Calculated properties

Ru2WNbTa2 (Cmmm), under uniaxial strain of -3% in the [001] direction
functional: r2SCAN meta-GGA
longest distance from Ru to its first shell of neighbours: 3.250 Å
mean transverse strain: 0.983 %

Pt2Ni2CuRu3 (Fmmm), +2% biaxial strain in the (001) plane
functional: DFT (PBEsol)
longest distance from Ru to its first shell of neighbours: 2.653 Å
strain normal to the (001) plane: -2.311 %

Sr2Ru2NiIrAs4 (C222), -1.2% biaxial strain in the (010) plane
functional: r2SCAN meta-GGA
longest distance from Ru to its first shell of neighbours: 2.408 Å
strain normal to the (010) plane: 1.534 %

CoIrRuNb (Pmmm)
functional: r2SCAN meta-GGA
longest distance from Ru to its first shell of neighbours: 2.704 Å

Ga2Ru (Fddd), (100) biaxial strain, ε = +2%
functional: r2SCAN meta-GGA
longest distance from Ru to its first shell of neighbours: 2.769 Å
strain normal to the (100) plane: -1.278 %